Task: estimate the harmonic transition-state theory on rev-vdW-DF2 result for the reaction HfH(cyclo[CCHCHCHCH])(NH)* → Hf(cyclo[CCHCHCHCH])(NH)* + H* on Hf/N-terminated HfN(100) (remark: this method missed its lab check on barriers).
Answer: log10 of the forward rate constant in s⁻¹ (200 °C) -0.2, log10 of the forward rate constant in s⁻¹ (300 °C) 2.2, log10 of the forward rate constant in s⁻¹ (400 °C) 3.9 and log10 of the backward rate constant in s⁻¹ (300 °C, per site at unit coverages) 9.8

Task: estimate the harmonic transition-state theory on RPBE//rev-vdW-DF2 result for the N(CH3)3* → CH3N(CH2)CH3* + H* step on Al-terminated D0₂₃-ZrAl3(110).
Answer: log10 of the forward rate constant in s⁻¹ (200 °C) -2.2, log10 of the forward rate constant in s⁻¹ (300 °C) 0.4, log10 of the forward rate constant in s⁻¹ (400 °C) 2.3, log10 of the backward rate constant in s⁻¹ (300 °C, per site at unit coverages) -0.6 and log10 of the reaction probability per collision from the gas (300 °C) -13.6